Calculated properties

According to a collision-limit estimate on r2SCAN-D4//PBE0-D3(BJ), the gas-phase reaction PMe2(vinyl) → PMe2 + vinyl (remark: not checked against measurements) has a common logarithm of an upper bound on the high-pressure-limit rate constant in s⁻¹ at 200 °C of -16.1, a common logarithm of an upper bound on the high-pressure-limit rate constant in s⁻¹ at 300 °C of -10.0 and a common logarithm of an upper bound on the high-pressure-limit rate constant in s⁻¹ at 400 °C of -5.7.

According to a collision-limit estimate on r2SCAN-D4//PBE0-D3(BJ), the gas-phase reaction ReF6 → ReF5 + F (remark: not checked against measurements; spin-orbit coupling is treated only roughly) has a common logarithm of an upper bound on the high-pressure-limit rate constant in s⁻¹ at 200 °C of -29.5, a common logarithm of an upper bound on the high-pressure-limit rate constant in s⁻¹ at 300 °C of -21.3 and a common logarithm of an upper bound on the high-pressure-limit rate constant in s⁻¹ at 400 °C of -15.5.